compound	symmetry	system	theory	remark	ZPL of the conduction-band-to-defect transition (initial charge state 0) [eV]	E_rel (e⁻ capture at q = 0) [eV]	mean phonon energy of the q → q − 1 electron-capture transition with q = 0 [meV]	S (Huang–Rhys, lower bound) for e⁻ capture at q = 0	classical nonradiative multiphonon (NMP) barrier for electron capture in charge state 0 [eV]	emission peak energy for radiative electron capture in charge state 0 [eV]
HZO	#2	Cr substituting for Hf (Cr_Hf), an ordered alloy	HSE06 hybrid DFT	this method missed its lab check on levels	3.93	1.25	78	15.9	1.43	2.68